First-principles data

## Ta3In2Te6 (space group R32)
PET-MAD-S 1.6 (machine-learned potential) results
shear modulus (VRH average): 17.71 GPa
VRH Young's modulus: 45.88 GPa
C11: 76.21 GPa
C12: 28.04 GPa
C13: 19.71 GPa
C33: 55.49 GPa

## ZnHg3STe3 (space group Pmm2)
PET-OMAD-S (machine-learned potential) results
shear modulus (VRH average): 14.40 GPa
VRH Young's modulus: 39.06 GPa
ν (Hill average): 0.356
longitudinal sound velocity v_l (polycrystalline): 2.944 km s⁻¹
polycrystalline shear wave velocity: 1.391 km s⁻¹
Θ_D (elastic): 149.7 K

## TaMoN2 (space group P-3m1)
MACE-MPA-0 (machine-learned potential) results
shear modulus (VRH average): 174.1 GPa
VRH Young's modulus: 454.4 GPa
C11: 623.0 GPa
C12: 282.0 GPa
C13: 240.7 GPa
C33: 719.0 GPa

## CaMgPH (space group R-3m)
MACE-MPA-0+D3(BJ) (machine-learned potential) results
shear modulus (VRH average): 40.34 GPa
VRH Young's modulus: 96.37 GPa
C11: 111.1 GPa
C12: 38.04 GPa
C13: 25.04 GPa
C33: 82.82 GPa

## MoV2C (space group Cmcm)
PET-OMat-S (machine-learned potential) results
shear modulus (VRH average): 133.3 GPa
VRH Young's modulus: 344.0 GPa
ν (Hill average): 0.290
longitudinal sound velocity v_l (polycrystalline): 7.691 km s⁻¹
polycrystalline shear wave velocity: 4.179 km s⁻¹
Θ_D (elastic): 616.5 K

## SnSi5N8 (space group Pm)
PET-OMat-S (machine-learned potential) results
shear modulus (VRH average): 88.00 GPa
VRH Young's modulus: 226.2 GPa
ν (Hill average): 0.285
empirically estimated Vickers hardness: 13.29 GPa
longitudinal sound velocity v_l (polycrystalline): 8.762 km s⁻¹
polycrystalline shear wave velocity: 4.803 km s⁻¹

## MnFe3B4 (space group Pmm2)
PET-OMat-S (machine-learned potential) results
shear modulus (VRH average): 155.1 GPa
VRH Young's modulus: 385.4 GPa
ν (Hill average): 0.242
longitudinal sound velocity v_l (polycrystalline): 8.166 km s⁻¹
polycrystalline shear wave velocity: 4.763 km s⁻¹
Θ_D (elastic): 784.3 K

## Cs2PdH6 (space group Fm-3m), on the lattice of Rb2PdH6
WC results
shear modulus (VRH average): 5.27 GPa
VRH Young's modulus: 14.73 GPa
C11: 31.02 GPa
C12: 20.58 GPa
C44: 5.30 GPa